{"compound": "reduced-density amorphous InGaZnO4 (ρ = 5.24 g cm⁻³)", "system": "O atom (neighbours Ga at 1.88 Å (which has 5 O), Zn at 1.88 Å (3 O), In at 2.13 Å (5 O); 2.53 Å from the defect) at an O vacancy holding two H (charge +1; as two H on metals; the missing O was bonded to 2 Ga and 2 Zn; nearest metals Ga at 1.8 Å, Zn at 2.1 Å, Ga at 2.7 Å, Zn at 3.0 Å and Zn at 3.6 Å)", "method": "HSE06 on r2SCAN geometries", "remark": "a learned potential made the glass; the structure isn't a minimum in HSE06; this form is never the stable one in HSE06", "s-channel spin population in the atom's projector augmented-wave sphere [electrons]": 0.005, "spin-up minus spin-down p occupancy of the atom's PAW sphere [electrons]": 0.165}
{"compound": "amorphous SiO2 with 4.1 OH/nm²", "system": "band of the bend of OH bonded to Si (mixed with the Si-O stretch of OH bonded to Si; the 2nd highest in wavenumber of 4 such; one mode per cell) at the reacting site after the step O-H* + O-MoCl4* → (O)2MoCl3* + HCl (earlier: MoCl5 binds at O-H and loses Cl as HCl), cell area 1.5 nm²", "method": "r2SCAN+rVV10", "remark": "such values missed their lab check in r2SCAN+rVV10; one small patch, and a learned potential made the glass; the product may have lower forms", "vibrational frequency in the harmonic approximation [1/cm]": 906}